Gd2O2Te (gadolinium oxytelluride) in No. 139 by r2SCAN meta-GGA => frequency of the lowest Γ-point optical mode 66 cm^-1
Ba3Ge2Sb4 in No. 14 by r2SCAN+rVV10 => frequency of the lowest Γ-point optical mode 24 cm^-1, maximum phonon frequency ω_max at Γ (with NAC) 239 cm^-1, highest principal value of the static permittivity tensor ε(0) 20.6
CaYO2(O2) in Cm by r2SCAN meta-GGA => frequency of the lowest Γ-point optical mode 129 cm^-1
Sr3IrO6 (strontium iridium oxide) in No. 14 by r2SCAN meta-GGA => frequency of the lowest Γ-point optical mode 71 cm^-1
Mg2CoTa2O8 in C2/c by r2SCAN meta-GGA => frequency of the lowest Γ-point optical mode 82 cm^-1
NaYP4O12 in C2/c by r2SCAN+rVV10 => frequency of the lowest Γ-point optical mode -74 cm^-1, maximum phonon frequency ω_max at Γ (with NAC) 1357 cm^-1
Lu2NiMnO6 (lutetium nickel manganese oxide) in No. 14 by r2SCAN+U => frequency of the lowest Γ-point optical mode 77 cm^-1
ScInTe3 (scandium indium telluride) in No. 36 by r2SCAN+rVV10 => frequency of the lowest Γ-point optical mode 33 cm^-1, maximum phonon frequency ω_max at Γ (with NAC) 241 cm^-1, mean polar phonon frequency 145 cm^-1
Mg2NiTa2O8 (magnesium nickel tantalum oxide) in No. 15 by r2SCAN+U => frequency of the lowest Γ-point optical mode 85 cm^-1
ordered Mg0.5Zn0.5S in No. 33 by r2SCAN+rVV10 => frequency of the lowest Γ-point optical mode 73 cm^-1, maximum phonon frequency ω_max at Γ (with NAC) 412 cm^-1, mean polar phonon frequency 304 cm^-1
Ni2FeSbO6 in R3 by r2SCAN+U => frequency of the lowest Γ-point optical mode 180 cm^-1
Li2FeInO4 (lithium iron indium oxide) in No. 119 by r2SCAN+U => frequency of the lowest Γ-point optical mode 126 cm^-1